Crystal  Symmetry  Case  Theory  Remark  Result  expt.
Ta2Se3S  -  free-standing 2D crystal  PBE  -  mean density of states in a window of roughly ±0.2 eV centred on EF 0.712 states/eV per atom  -
MoVSi2  Pmmm  -  PBEsol  -  mean density of states in a window of roughly ±0.2 eV centred on EF 0.707 states/eV per atom; ⟨vF⟩ 4.812 10⁵ m/s  -
Mo2WGeSi5  Cm  -1.2% uniaxial strain along [010]  LAK  -  mean density of states in a window of roughly ±0.2 eV centred on EF 0.066 states/eV per atom  -
Pd2Ni2GeSi3  Pm  -0.5% biaxial strain in the (001) plane  BLYP  -  mean density of states in a window of roughly ±0.2 eV centred on EF 0.327 states/eV per atom  -
PbSnSbH  Amm2  on the lattice of PbSnSbF  SCAN  -  mean density of states in a window of roughly ±0.2 eV centred on EF 0.374 states/eV per atom; ⟨vF⟩ 8.117 10⁵ m/s  -
Mo2W5  I4/mmm  -  PBEsol  -  mean density of states in a window of roughly ±0.2 eV centred on EF 0.520 states/eV per atom  -
CuInO2 (copper indium oxide)  P4mm  at 4 GPa  PBE  -  mean density of states in a window of roughly ±0.2 eV centred on EF 0.303 states/eV per atom; ⟨vF⟩ 5.543 10⁵ m/s  -
HfNiSi2  Pmn21  +1.5% biaxial strain in the (001) plane  PBE  -  mean density of states in a window of roughly ±0.2 eV centred on EF 0.294 states/eV per atom  -
Mn2As (dimanganese arsenide)  P-62m  on the lattice of Mn2P  LAK  -  mean density of states in a window of roughly ±0.2 eV centred on EF 0.727 states/eV per atom; spin polarization near the Fermi level -78.23 %; maximum site-projected spin moment 3.098 Bohr magnetons  unstrained Mn2As (phase not stated): ordered moment 3.5 μB (powder, for Mn, 298 K, Mn(II) site, neutron diffraction)
TaS2 (tantalum(IV) sulfide)  -  free-standing 2D crystal  PBEsol  -  mean density of states in a window of roughly ±0.2 eV centred on EF 0.492 states/eV per atom; average two-dimensional elastic modulus E2D 103.0 N/m  -
Cu3Ni2  C2/m  -3% biaxial strain in the (001) plane  LDA  doubtful: the average over energy may be far from the value at the Fermi level itself, and can even change the other way  mean density of states in a window of roughly ±0.2 eV centred on EF 0.732 states/eV per atom  -
Si3C2Ge  Imm2  -  PBE  -  mean density of states in a window of roughly ±0.2 eV centred on EF 0.134 states/eV per atom  -
ReHfS2Se2  P-6m2  -1.2% biaxial strain in the (0001) plane  PBE+D3(BJ)  -  mean density of states in a window of roughly ±0.2 eV centred on EF 0.467 states/eV per atom  -
MoNbO5  Amm2  on the lattice of VMoO5  PBE  doubtful  mean density of states in a window of roughly ±0.2 eV centred on EF 0.263 states/eV per atom  -
Mo2Re  Fmmm  +2% biaxial strain in the (001) plane  PBEsol  -  mean density of states in a window of roughly ±0.2 eV centred on EF 0.893 states/eV per atom; ⟨vF⟩ 6.399 10⁵ m/s; energy relative to the unstrained structure 17.19 meV atom⁻¹; average in-plane stress (σxx + σyy)/2 (tensile > 0) 9.020 GPa  -
Sn2Ge3  R-3m  +1.6% biaxial strain in the (0001) plane, other dimensions held  PBE  -  mean density of states in a window of roughly ±0.2 eV centred on EF 0.084 states/eV per atom; energy relative to the unstrained structure 4.917 meV atom⁻¹; average in-plane stress (σxx + σyy)/2 (tensile > 0) 1.768 GPa  -
Cr4NbTa  F-43m  -  LDA  -  mean density of states in a window of roughly ±0.2 eV centred on EF 1.103 states/eV per atom  -
WC-type niobium mononitride  -  +1% uniaxial strain along [0001]  PBE  -  mean density of states in a window of roughly ±0.2 eV centred on EF 0.106 states/eV per atom; energy relative to the unstrained structure 2.293 meV atom⁻¹; tension-positive uniaxial stress 6.809 GPa  -
Bi3Sn5  R3m  -  r2SCAN+SOC  -  mean density of states in a window of roughly ±0.2 eV centred on EF 0.462 states/eV per atom  -
CoB (cobalt monoboride)  Pnma  -  PBE  doubtful  mean density of states in a window of roughly ±0.2 eV centred on EF 0.193 states/eV per atom  -
HfTiNbN3  I4mm  -  PBE  -  mean density of states in a window of roughly ±0.2 eV centred on EF 0.383 states/eV per atom  -
TlCu2Se2  I4/mmm  -  PW91  -  mean density of states in a window of roughly ±0.2 eV centred on EF 0.456 states/eV per atom  -
CdGeN2  P3m1  -  rSCAN  -  mean density of states in a window of roughly ±0.2 eV centred on EF 0.113 states/eV per atom  -
1T-TaSe2  P-3m1  -2% biaxial strain in the (0001) plane  LDA  -  mean density of states in a window of roughly ±0.2 eV centred on EF 0.445 states/eV per atom; ⟨vF⟩ 6.427 10⁵ m/s; energy relative to the unstrained structure 9.795 meV atom⁻¹; average in-plane stress (σxx + σyy)/2 (tensile > 0) -3.937 GPa  -
ZrTi3Si4  Pm  at 8 GPa  LDA  -  mean density of states in a window of roughly ±0.2 eV centred on EF 0.283 states/eV per atom  -
BiVSe4  P-6m2  +1.5% biaxial strain in the (0001) plane  PBE+D3(BJ)  -  mean density of states in a window of roughly ±0.2 eV centred on EF 0.555 states/eV per atom; spin polarization near the Fermi level 4.92 %; maximum site-projected spin moment 1.017 Bohr magnetons; energy relative to the unstrained structure 2.755 meV atom⁻¹; average in-plane stress (σxx + σyy)/2 (tensile > 0) 1.192 GPa  -
Ba4BiSb  I4mm  -2.4% biaxial strain in the (001) plane  LDA  -  mean density of states in a window of roughly ±0.2 eV centred on EF 0.606 states/eV per atom; energy relative to the unstrained structure 7.835 meV atom⁻¹; average in-plane stress (σxx + σyy)/2 (tensile > 0) -1.393 GPa  -
CoFe4  R-3m  -2.4% biaxial strain in the (0001) plane  PBEsol  doubtful  mean density of states in a window of roughly ±0.2 eV centred on EF 1.559 states/eV per atom; energy relative to the unstrained structure 28.36 meV atom⁻¹; average in-plane stress (σxx + σyy)/2 (tensile > 0) -20.21 GPa  -
MnNbBaAs2  I-4m2  -  PBE  -  mean density of states in a window of roughly ±0.2 eV centred on EF 0.469 states/eV per atom; spin polarization near the Fermi level -29.04 %; maximum site-projected spin moment 3.224 Bohr magnetons  -
PbSi3C3Sn  P3m1  +3% shear strain between [1-100] and [0001]  LDA  -  mean density of states in a window of roughly ±0.2 eV centred on EF 0.229 states/eV per atom  -
RuHfN2  P-6m2  -  PBE  -  mean density of states in a window of roughly ±0.2 eV centred on EF 0.715 states/eV per atom; ⟨vF⟩ 2.671 10⁵ m/s  -
Al2Ga2N2AsP  P2  +1% biaxial strain in the (001) plane  r2SCAN  doubtful  mean density of states in a window of roughly ±0.2 eV centred on EF 0.063 states/eV per atom  -